| Crystal | Functional | Remark | Result |
|---|---|---|---|
| a-Si0.52Al0.3Y0.18O0.993N0.511 | a learned potential | - | density 3.295 g/cm³; number density 80.48 atoms/nm³; mean coordination of the cations 4.529 |
| a-(SnO2)0.773(In2O3)0.147(Ga2O3)0.08 | r²SCAN+rVV10 | a learned potential made the glass | density 6.446 g/cm³; Young's modulus 125 GPa; mean coordination of the cations 5.61; mean bond length 2.067 Å; formation energy -1.78 eV/atom |
| a-(Nb2O5)0.77(Ga2O3)0.23 | r²SCAN+rVV10 | a learned potential made the glass | density 4.214 g/cm³; Young's modulus 67.3 GPa; mean coordination of the cations 5.28; mean bond length 1.936 Å; formation energy -2.68 eV/atom |
| a-(Ta2O5)0.835(TiO2)0.165 | r²SCAN+rVV10 | a learned potential made the glass | density 7.265 g/cm³; Young's modulus 94.1 GPa; mean coordination of the cations 5.62; mean bond length 1.954 Å; formation energy -3.05 eV/atom |
| a-(ZnO)0.729(Al2O3)0.105(SnO2)0.166 | r²SCAN+rVV10 | a learned potential made the glass | density 5.420 g/cm³; Young's modulus 116 GPa; mean coordination of the cations 4.60; mean bond length 1.975 Å; formation energy -1.95 eV/atom |
| a-Ge47Se25S28 (at.%) | r²SCAN+rVV10 | a learned potential made the glass | density 4.088 g/cm³; Young's modulus 28.3 GPa; mean coordination 2.91; mean bond length 2.405 Å; formation energy -0.163 eV/atom |
| a-Ge16As37Se30S17 (at.%) | r²SCAN+rVV10 | a learned potential made the glass | density 4.066 g/cm³; Young's modulus 19.9 GPa; mean coordination 2.70; mean bond length 2.392 Å; formation energy -0.0880 eV/atom |
| a-Ge14As18Sb6Se62 (at.%) | a learned potential | - | density 4.258 g/cm³; number density 32.08 atoms/nm³; mean coordination 2.545 |
| a-(SiO2)0.667(Ta2O5)0.28(Al2O3)0.053 | a learned potential | - | density 4.206 g/cm³; number density 63.27 atoms/nm³; mean coordination of the cations 4.482 |
| a-Ge13Te55Se32 (at.%) | r²SCAN+rVV10 | a learned potential made the glass | density 5.103 g/cm³; Young's modulus 16.6 GPa; mean coordination 2.36; mean bond length 2.601 Å; formation energy 0.00380 eV/atom |
| a-Ge45As8Se28S19 (at.%) | r²SCAN+rVV10 | a learned potential made the glass | density 4.357 g/cm³; Young's modulus 31.5 GPa; mean coordination 2.96; mean bond length 2.414 Å; formation energy -0.129 eV/atom |
| Fe76Co13B11 metallic glass (at.%) | r2SCAN meta-GGA | a learned potential made the glass | density 7.620 g/cm³; mean coordination 12.5; mean bond length 2.517 Å; formation energy 0.0641 eV/atom |